Computed values

hybrid DFT (HSE06) predicts that TaVCSi (P-3m1) has a DOS near E_F (about ±0.2 eV) of 0.279 states/eV per atom.
v2-sregTM predicts that CsCl-type TiRu has a DOS near E_F (about ±0.2 eV) of 0.244 states/eV per atom and an avg. Fermi velocity v_F of 7.353 10⁵ m/s.
HISS gives LaScPt2Zn (I-4m2) a DOS near E_F (about ±0.2 eV) of 0.490 states/eV per atom.
optB88-vdW predicts that PtSeTe (P-3m1) has a DOS near E_F (about ±0.2 eV) of 0.394 states/eV per atom.
MS-PBEl gives CdCuSb2 (Amm2) a DOS near E_F (about ±0.2 eV) of 0.330 states/eV per atom and an avg. Fermi velocity v_F of 10.13 10⁵ m/s.
HSE12s gives MgTi2Ta (Cmmm) (fixed MgSc2Ta cell) (remark: doubtful: it relaxed to a cell whose proportions differ from the given one's by over 8%) a DOS near E_F (about ±0.2 eV) of 0.399 states/eV per atom and an avg. Fermi velocity v_F of 3.438 10⁵ m/s.
DFT (r2SCAN) predicts that Au4SnSb (P4mm) (remark: doubtful: it relaxed to a cell whose proportions differ from the given one's by over 8%) has a DOS near E_F (about ±0.2 eV) of 0.314 states/eV per atom, a ħω_p (directional average) of 6.100 eV, a free-carrier plasma energy in the ab plane of 6.245 eV, a Drude plasma energy ħω_p along the c axis of 5.797 eV, a product of resistivity and electron mean free path, averaged over directions of 13.07 10⁻¹⁶ Ω m² and a basal-plane resistivity scaling figure of merit (ρ_0λ) of 12.48 10⁻¹⁶ Ω m².
AM05 predicts that Hf3FeAl4 (P4/mmm) has a DOS near E_F (about ±0.2 eV) of 0.729 states/eV per atom.
BEEF-vdW gives HfZrGe (P4/nmm) a DOS near E_F (about ±0.2 eV) of 0.661 states/eV per atom.
DFT (r2SCAN) gives Sc2HfAu (P4/mmm) a DOS near E_F (about ±0.2 eV) of 1.065 states/eV per atom and an avg. Fermi velocity v_F of 2.734 10⁵ m/s.
DFT (r2SCAN) gives PtCuSbS2 (Cmc21) a DOS near E_F (about ±0.2 eV) of 0.135 states/eV per atom.
DFT (LDA) gives YOsH6 (R-3m) a DOS near E_F (about ±0.2 eV) of 0.459 states/eV per atom, a spin polarization ratio near the Fermi energy of -13.07 % and a largest single-site spin moment (m_max) of 0.246 Bohr magnetons.
vdW-DF3-opt2 predicts that Hf2Ti2CN3 (P4mm) has a DOS near E_F (about ±0.2 eV) of 0.327 states/eV per atom.
DFT-PBEsol gives InTe (Fm-3m) (-3% [111] uniaxial strain) a DOS near E_F (about ±0.2 eV) of 0.457 states/eV per atom, an avg. Fermi velocity v_F of 10.08 10⁵ m/s, a ΔE vs. the undeformed cell of 3.184 meV per atom and a uniaxial tensile stress (negative in compression) of -1.109 GPa.
DFT-PBEsol predicts that Mo4Pt3Rh (Cmm2) has a DOS near E_F (about ±0.2 eV) of 0.584 states/eV per atom, a Hill shear modulus of 168.5 GPa, a VRH Young's modulus of 426.8 GPa, a Voigt-Reuss-Hill Poisson ratio ν_VRH of 0.267, an isotropic aggregate V_P of 5.914 km s⁻¹ and a transverse sound velocity v_t of the polycrystalline aggregate of 3.337 km s⁻¹.
HISS gives PtAuBi3 (P21/m) (fixed NiAuBi3 cell) a DOS near E_F (about ±0.2 eV) of 0.343 states/eV per atom.